{"compound": "initially bare Si(111), with adatoms and rest atoms (2×2), then modified (added H: 1.3 per nm²)", "system": "recoil ejection of SiH from the surface, recoil: 9.114 eV to whole SiH, direction: outward normal, Si-Si bonds to surface: 3, depth of group's Si below highest atom: 1.49 Å, cell: 1.54 nm², temperature: 0 K, one trajectory", "method": "r²SCAN molecular dynamics", "rise of the SiH (at 7.05 fs) [Å]": 0.54, "rise of the SiH (at 14.73 fs) [Å]": 1.06, "rise of the SiH (at 23.81 fs) [Å]": 1.55, "rise of the SiH (at 35.09 fs) [Å]": 2.02, "rise of the SiH (at 50.49 fs) [Å]": 2.54, "rise of the SiH (at 70.29 fs) [Å]": 3.04}